DFT results

1. loss of one H atom from adsorbed HCOOH to the Mo(321) surface, leaving HCOO* and H*: harmonic transition-state theory on r2SCAN+rVV10//rev-vdW-DF2 (remark: the same calculation in rev-vdW-DF2 missed its lab check on barriers) 200 °C forward rate constant, log10(k/s⁻¹) 7.9, 300 °C forward rate constant, log10(k/s⁻¹) 8.7, 400 °C forward rate constant, log10(k/s⁻¹) 9.3, log10 of the reverse reaction rate per site in s⁻¹ at unit coverages and 300 °C -5.4, log10 of the reactive sticking coefficient at 300 °C 0.0
2. the reaction H2* + O* → OH* + H* on Ru(0001): harmonic transition-state theory on RPBE//rev-vdW-DF2 log10 of the forward rate constant in s⁻¹ at 200 °C, per site at unit coverages 1.5, log10 of the forward rate constant in s⁻¹ at 300 °C, per site at unit coverages 3.4, log10 of the forward rate constant in s⁻¹ at 400 °C, per site at unit coverages 4.8, log10 of the reverse reaction rate per site in s⁻¹ at unit coverages and 300 °C 4.5